1. orthorhombic Pbca (antipolar) HfO2 doped with V at a 12.5% cation-site fraction, charge balanced by cation vacancies at a 3.12% cation-site fraction, stress-free, one quasi-random Hf27V4O64 cell: r2SCAN+rVV10 (remark: not checked against measurements) energy relative to the polar Pca21 phase 30.2 meV per formula unit